Computed values

Ag3Sn (Pmmn), D0a structure, axes b < c < a, in tension along [001], other stresses relaxed | r2SCAN (remark: past the first instability in r2SCAN) | interatomic distance for the most elongated Ag–Ag neighbor pair under 17.5% tensile strain 3.672 Å | interatomic distance for the most elongated Ag–Ag neighbor pair under 20% tensile strain 3.760 Å | interatomic distance for the most elongated Ag–Ag neighbor pair under 22.5% tensile strain 3.842 Å | interatomic distance for the most elongated Ag–Ag neighbor pair under 25% tensile strain 3.925 Å | interatomic distance for the most elongated Ag–Ag neighbor pair under 27.5% tensile strain 3.990 Å